At the r²SCAN-D4//ωB97X-D3(BJ) level, the gas-phase dissociative ionization e⁻ + InH3(NMe3) → InH3⁺ (as loosely held pieces) + NMe3 + 2 e⁻ (remark: not checked against measurements) shows a 0 K thermochemical limit for the reaction of 10.43 eV.
At the r²SCAN+rVV10//rev-vdW-DF2 level, the reaction SiCH3* → CH3* + Si* on Co/Si-terminated CoSi(100) precovered with 7.7 O per nm² (A = 1.17 nm²) (remark: the same calculation in rev-vdW-DF2 missed its lab check on clean surfaces' barriers; the layer has a lower arrangement that the search missed; the surface itself rearranges; the energy of spin polarization is rev-vdW-DF2's; counts from the reactant's rearranged layer; the slab's lower magnetic state isn't used) shows a transition-state destabilisation relative to the clean surface, both energies referenced to the gas (positive = less stable) of 0.23 eV.
At the HSE06 + Boltzmann transport with a constant mean free path level, PtHg2 (P4/mmm) (r²SCAN geometry) (remark: not checked against measurements; the lattice has imaginary phonons at 295 K in one or more functionals) shows a [ρ(B) − ρ(0)]/ρ(0) (orbital, B ⊥ J, mean of three axes, Bλ = 100 T nm) of 0.41 %, a [ρ(B) − ρ(0)]/ρ(0) (orbital, B ⊥ J, mean of three axes, Bλ = 1000 T nm) of 15 %, a longitudinal orbital magnetoresistance Δρ/ρ at Bℓ = 100 T nm, averaged over three axes of 0.22 % and a longitudinal orbital magnetoresistance Δρ/ρ at Bℓ = 1000 T nm, averaged over three axes of 8.2 %.
At the ωB97M-V without VV10//ωB97X-D3(BJ) level, gaseous AlMe2(hfac) (name: (hexafluoroacetylacetonato)dimethylaluminium) (remark: not checked against measurements) shows a mean static electronic polarizability volume α′ of 18.2 Å^3.
According to r²SCAN+rVV10, C substitutional at the S site of freestanding single-layer 1T-SnS2 (remark: a further charge may be stable) has a favored charge state with the Fermi energy at the gap centre of 1 e.
According to optB88-vdW//rev-vdW-DF2, an adlayer of tmm on Ru(0001) (1.02 nm² cell, tmm: trimethylenemethane) has an adsorbate formation energy averaged over the layer, 1.0 nm⁻², with chemical potentials set by CH4(g) and H2(g) of 2.14 eV, an adsorbate formation energy averaged over the layer, 2.0 nm⁻², with chemical potentials set by CH4(g) and H2(g) of 2.28 eV, an adsorbate formation energy averaged over the layer, 2.9 nm⁻², with chemical potentials set by CH4(g) and H2(g) of 2.39 eV and an adsorbate formation energy averaged over the layer, 3.9 nm⁻², with chemical potentials set by CH4(g) and H2(g) of 2.64 eV.
At the r²SCAN-D4//ωB97X-D3(BJ) level, dissociative attachment (e + Si(NH2) → NH2⁻ + Si, gas phase) (remark: not checked against measurements) shows a 0 K thermochemical limit for the reaction of 3.76 eV.
At the r²SCAN on r²SCAN+rVV10 geometries level, a freestanding HfO2 membrane with (011) faces and 8 cation layers, derived from the polar oIII polymorph (Pca2_1) (c as the polar axis, biaxial strain of +3%, OH⁻/H⁺ adsorbed on the positive/negative polar surfaces, 1 each per 39 Å²) (remark: not checked against measurements) shows a surface energy per unit area (mean of both faces, relative to the equally strained crystal and free H2O at 0 K) of 1.3 J/m2, an energy relative to the bulk monoclinic (P21/c) phase without strain and free H2O at 0 K of 507.5 meV per cation and a relative energy of the identically strained bulk counterpart (unstrained monoclinic P21/c bulk taken as zero) of 117.3 meV per cation.